Calculated properties

Sn4CuAuPd2 in #164, (11-20)-oriented surface, film 10.3 angstroms in thickness
functional: PBEsol
work function: 4.59 eV

ZnIr2Zr in #225, Ru dopant on an Ir site (Ru_Ir), 1 out of 16
functional: HSE06
density of states within about 0.4 eV of the Fermi level: 0.130 states/eV per atom

Al2In3PSb4 in #160, (11-20)-oriented surface, film 6.6 angstroms in thickness
functional: HSE06
electron affinity: 4.41 eV

OsLi4H6 in #167, neutral Os-on-Li antisite (Os_Li) (6-fold site), 44-atom host supercell
functional: vdW-DF2
net spin moment of the cell: 1 μB
largest spin moment on one atom: 0.494 μB

AuSb2S2 in #2
functional: rVV10
density of states within about 0.4 eV of the Fermi level: 0.241 states/eV per atom

Ge8Si5C3 in #8, neutral missing C atom (V_C) (site 1 of 3), 48-atom supercell, elemental reference states
functional: r2SCAN+rVV10
defect formation energy: -0.47 eV

Ruddlesden-Popper Ba2ZrO4 in I4/mmm, Au substituting for Zr, 1 in 5
functional: r2SCAN
remark: doubtful
substitution energy: 11.55 eV

SnTi2Ca2O8 in #12, (110)-oriented surface, film 15.8 angstroms in thickness
functional: vdW-DF2
remark: doubtful: it includes the strain energy of another functional's geometry
surface energy: 0.88 J/m2